Crystal, Space group, Theory, Result
UNi5, F-43m, r2SCAN meta-GGA, unscreened free-electron (Drude) plasma energy 1.84 eV; lowest plasmon energy ħω_pl 11.31 eV; opaque-surface solar absorptance α_sol 36 %; light transmittance τv of a 10 nm layer 15 %; mean imaginary part of the interband dielectric function from 800 to 2500 nm 68
MgNi5As3, Cmcm, r2SCAN meta-GGA, unscreened free-electron (Drude) plasma energy 2.53 eV; minimum unscreened ħω_p over polarizations 2.35 eV; lowest plasmon energy ħω_pl 18.23 eV; plasmonic quality factor −ε1/ε2 at 633 nm 0.32; opaque-surface solar absorptance α_sol 42 %; light transmittance τv of a 10 nm layer 32 %
TaCu4Zn5, P4/mmm, r2SCAN meta-GGA, unscreened free-electron (Drude) plasma energy 6.61 eV; minimum unscreened ħω_p over polarizations 4.85 eV; lowest plasmon energy ħω_pl 15.19 eV; plasmonic quality factor −ε1/ε2 at 633 nm 1.1; opaque-surface solar absorptance α_sol 28 %; light transmittance τv of a 10 nm layer 38 %
Sc4ZrPt5, P4/mmm, r2SCAN meta-GGA, unscreened free-electron (Drude) plasma energy 6.41 eV; minimum unscreened ħω_p over polarizations 5.58 eV; lowest plasmon energy ħω_pl 2.68 eV; above-plasmon transparency window width 0.00 eV; plasmonic quality factor −ε1/ε2 at 633 nm 0.92; opaque-surface solar absorptance α_sol 33 %
Mg8Ag2In, Imm2, r2SCAN meta-GGA, unscreened free-electron (Drude) plasma energy 5.52 eV; minimum unscreened ħω_p over polarizations 5.05 eV; lowest plasmon energy ħω_pl 10.70 eV; plasmonic quality factor −ε1/ε2 at 633 nm 1.3; opaque-surface solar absorptance α_sol 21 %; light transmittance τv of a 10 nm layer 18 %
LaYRh4Sn2, P-6m2, r2SCAN meta-GGA, unscreened free-electron (Drude) plasma energy 3.87 eV; minimum unscreened ħω_p over polarizations 3.06 eV; lowest plasmon energy ħω_pl 12.92 eV; plasmonic quality factor −ε1/ε2 at 633 nm 0.21; opaque-surface solar absorptance α_sol 41 %; light transmittance τv of a 10 nm layer 27 %
Nb6CP2, P2_1/c, r2SCAN meta-GGA, unscreened free-electron (Drude) plasma energy 2.63 eV; minimum unscreened ħω_p over polarizations 2.26 eV; lowest plasmon energy ħω_pl 21.06 eV; opaque-surface solar absorptance α_sol 40 %; light transmittance τv of a 10 nm layer 19 %; bandwidth of hyperbolic dispersion 0.00 eV
Fe4Pd5Au, P4/mmm, r2SCAN meta-GGA, unscreened free-electron (Drude) plasma energy 6.34 eV; minimum unscreened ħω_p over polarizations 5.68 eV; plasmonic quality factor −ε1/ε2 at 633 nm 0.40; opaque-surface solar absorptance α_sol 34 %; light transmittance τv of a 10 nm layer 23 %; bandwidth of hyperbolic dispersion 0.00 eV